Formula; Symmetry; Case; Functional; Result
Pt3Pd3GeSi2; P3, No. 143; neutral V_Pt defect, 27-site supercell, all Δμ = 0 relative to the elemental phases; SevenNet-l3i5 (machine-learned potential); formation enthalpy 0.95 eV
CuBC4N4; P-43m, No. 215; Pb_Cu defect, 1/4 substitution; DFT (PBEsol); "M_tot per cell 1 Bohr magnetons; largest single-site spin moment (m_max) 0.158 Bohr magnetons"